C segregated at the Σ9 (114)[1-10] symmetric tilt grain boundary in bcc W, solute concentration at the boundary of 1 atom/0.85 nm²
functional: r2SCAN
remark: this method missed its lab check
segregation energy at the most stable site, relative to an interstitial site in bulk W (negative = favorable segregation): -3.21 eV